{"formula": "O5 Ru2 Zn1", "sg": "Pmn21", "xc": "r2SCAN", "maximum local magnetic moment [μ_B]": 1.02, "volume magnetization μ0M [T]": 0.00, "absolute spin polarisation at the Fermi level [%]": 0.00}